According to r2SCAN, an unsupported nanowire of diameter 1.29 nm with its axis along [110], made of niobium arsenide (space group I4₁md) (36 atoms per unit cell, composition Nb₁₈As₁₈, T = 300 K, transport along the wire axis) (remark: not checked against measurements; partly reconstructed from the ideal cut; the k-mesh may miscount a channel) has a conductance in the ballistic limit of 5.02 G₀, a ballistic conductance per unit cross-sectional area of 0.299 ×10¹⁵ S/m², a ballistic conductance per unit area normalised by its bulk value of 5.32 and a σ/σ_bulk in the constant relaxation time approximation with τ = τ_bulk of 3.02.